Simulation summary

compound	space group	theory	average volume per atom [Å³/atom]
ordered Mg0.5Zn0.5Sc2O4	F-43m	rigid-ion Morse (force field)	11.9
KMg4AsO3	P-6m2	PBE	18.1